Bi2Po2Te [R-3m, No. 166], temperature: 300, doping: 20 by a constant relaxation time in r2SCAN with spin-orbit coupling → Seebeck coefficient at room temperature and an electron concentration of 10²⁰ cm⁻³ in the constant relaxation time approximation -93 μV K⁻¹, CRTA Seebeck coefficient α at a p-type carrier density of 10²⁰ cm⁻³ and 300 K 115 μV K⁻¹
CdGa6GeAs8 [F-43m], temperature: 300, doping: 20 by a constant relaxation time in r2SCAN with spin-orbit coupling → Seebeck coefficient at room temperature and an electron concentration of 10²⁰ cm⁻³ in the constant relaxation time approximation -46 μV K⁻¹, CRTA Seebeck coefficient α at a p-type carrier density of 10²⁰ cm⁻³ and 300 K 66 μV K⁻¹